First-principles data

## Mg<sub>5</sub>Ag<sub>6</sub>Al (Immm)
r2SCAN meta-GGA results
average partial charge on magnesium by Bader partitioning: 1.56 e
average partial charge on silver by Bader partitioning: -1.46 e
average partial charge on aluminum by Bader partitioning: 0.95 e